Compound  Symmetry  Functional  DOS near EF (about ±0.2 eV) [states/eV per atom]
Al4Rh2Ir  Cmmm, no. 65  rev-vdW-DF2  0.383